DFT results

Formula & Case & Functional & Remark & Isotropic ¹¹⁹Sn hyperfine coupling constant A_iso [MHz] & A_dip(¹¹⁹Sn) (A∥ = A_iso + 2A_dip) [MHz] \\
\hline
tetragonal rutile tin dioxide & F–Zn defect pair (F_O–Zn_Sn), charge 0, spin 1/2, about Cs symmetry, nucleus: Sn with 6 O at 2.06 to 2.07 Å, 4.81 Å from the atom with the most spin, mean of 2 alike & PBEsol on HSE06 geometries & the isotropic part lacks core polarization & 22.9 & -0.25 \\